Simulation summary

We ran ωB97X-D3(BJ) on gaseous NiO⁻ (quartet, anion of: nickel monoxide) (remark: a ground state's spin is unsure) and found that its net atomic charge of nickel in the Hirshfeld scheme is -0.44 e, its net atomic charge of oxygen in the Hirshfeld scheme is -0.56 e, its Hirshfeld atomic spin population of nickel is 2.29 and its Hirshfeld atomic spin population of oxygen is 0.71.
When the etch step (*NH)2(*O)SiF + HF(g) + H2O(g) → (*NH)(*O)SiF2···*NH2 + H2O(g) (HF adding across the Si-N back bond, with H2O as the proton's relay; NH in place of two of the site's O neighbours) on α-cristobalite SiO2(101) with 4.9 single silanols per nm² (1.63 nm² cell) is calculated with transition-state theory on ωB97M-V//r²SCAN+rVV10 (remark: r2SCAN+rVV10 missed its lab check on barriers), the log10 of the rate constant (s⁻¹) from the adsorbed state at 25 °C is -3.5, the log10 of the rate constant (s⁻¹) from the adsorbed state at 250 °C is 3.0 and the log10 of the rate constant (s⁻¹) from the adsorbed state at 600 °C is 6.4.
When a single Pt adatom on bare Si(100), with buckled dimers (p(2×2)) (including any reaction with the surface) is calculated with r²SCAN+rVV10 (remark: this method missed its lab check; an atom lies within the surface; it reacts with the surface, and a lower structure may well be missing), the atomic binding energy to the surface, referenced to the atom in vacuum (positive if bound) is 5.67 eV.
When CH2OH adsorbed on Mo/Si-terminated tetragonal MoSi2(110) is calculated with rev-vdW-DF2 (remark: this method missed its lab check), the energy of formation from CH4(g), H2O(g) and H2(g) is 1.01 eV.
When the protolytic elimination of HCl from NbCl5 + CH3OH to form Nb(CH3O)Cl4 in the gas phase is calculated with transition-state theory with Eckart tunneling on r²SCAN-D4//ωB97X-D3(BJ) (remark: the same calculation in ωB97M-V missed its lab check on rates), the log₁₀ of the rate coefficient in cm³ molecule⁻¹ s⁻¹ at 100 °C in the high-pressure limit is -12.3, the log₁₀ of the rate coefficient in cm³ molecule⁻¹ s⁻¹ at 200 °C in the high-pressure limit is -12.6, the log₁₀ of the rate coefficient in cm³ molecule⁻¹ s⁻¹ at 300 °C in the high-pressure limit is -12.7 and the log₁₀ of the rate coefficient in cm³ molecule⁻¹ s⁻¹ at 400 °C in the high-pressure limit is -12.8.
We ran r²SCAN on a vacancy of Ga in CuAu-I ordered InGaAs2 (P-4m2) (In and Ga in alternate (001) planes (the real alloy is mostly random), charge -3, atom: In with 4 As at 2.59 to 2.66 Å, 4.1 Å from the defect) and found that its ground-state partial charge on indium from Bader analysis is 0.67 e and its In Bader charge variation ΔQ with respect to the perfect lattice is -0.04 e.
We ran rev-vdW-DF2//r²SCAN+rVV10 on the reaction H* + H* → H2(g) (recombinative desorption; both atoms leave one Ge atom) with both atoms from the first of two neighbouring top atoms that aren't dimerised (GeH-H and GeH-H) on H-passivated Ge(001)-(2×1) with −1.5% biaxial in-plane strain (2.48 nm² supercell) (remark: not checked against measurements) and found that its reaction energy with products at infinite separation is 0.54 eV and its reaction energy ΔE before by-product desorption, products adsorbed is 0.74 eV.
We ran GGA-PBEsol on Al5 W1 (P6322) (remark: not checked against measurements) and found that its (ρ₀λ)_a, constant mean free path is 22.7 ×10⁻¹⁶ Ω m², its ρλ along the c axis at constant λ is 30.0 ×10⁻¹⁶ Ω m² and its directionally averaged resistivity–mean free path product, constant-λ approximation is 24.7 ×10⁻¹⁶ Ω m².